First-principles data

crystal & symmetry & system & theory & remark & result \\
\hline
S$_3$Se$_2$Zn$_5$ & Cm & - & HSE06@PBE & - & theoretical width of the largest electronic gap close to E$_F$ 2.433 eV; theoretical electronic gap between occupied and empty levels 2.433 eV \\
(100)-oriented As$_3$Ga$_5$P$_2$ surface & Imm2 & thickness t = 3.9 Å & LDA & doubtful: it includes the strain energy of another functional's geometry & surface formation energy 0.71 J/m² \\
CuO$_2$Sn & P4mm & free-standing 2D crystal, 2-layer & PBE+D3(BJ) & - & average distance from each atom to its closest neighbor 2.025 Å; thickness between the outermost atoms 5.924 Å \\
CMo$_2$Si & P$\bar{6}$m2 & - & PBE & - & density of states N(E) averaged over approximately E$_F$ ± 0.4 eV 0.479 states/eV per atom \\
Al$_2$AsIn$_2$Sb$_3$ & R3m & indium-site cadmium (CdIn) (site 1 of 2), on 1 of 8 sublattice sites & r2SCAN & doubtful: it includes the strain energy of another functional's geometry & substitutional energy 0.53 eV \\
SnGeS4 & P2/m & sheet, 2 layers & PBE+D3(BJ) & - & electron effective mass m* 0.40 m_0 \\
(100)-oriented NbP$_2$Ti surface & Imm2 & thickness t = 6.6 Å & rev-vdW-DF2 & - & density of states N(E) averaged over approximately E$_F$ ± 0.2 eV 0.982 states/eV per atom \\
GeN$_8$Si$_5$ & I$\bar{4}$ & nitrogen-site oxygen (ON) (next to 1 Ge and 2 Si), on 1 of 16 sublattice sites & PBEsol & - & net spin magnetic moment per cell 0.999 μB; largest atomic spin magnetic moment 0.324 μB \\
Ga2AlPAs2 & P3m1 & - & PBEsol+D3 & doubtful: it includes the strain energy of another functional's geometry & formation energy per atom -0.40 eV per atom \\
In$_5$P$_3$Sb$_2$ & Cm & neutral phosphorus vacancy (VP) (site 3 of 3), relative to the pure elements, supercell of 30 atoms & r2SCAN & doubtful & formation enthalpy 2.51 eV \\
Ge$_2$NbTi & Cmmm & - & PBEsol & - & volume per atom 16.0 Å3/atom \\
(010)-oriented orthorhombic GeNi surface & Pnma & thickness t = 5.1 Å & PET-OMat-S (machine-learned potential) & - & surface formation energy 1.33 J/m² \\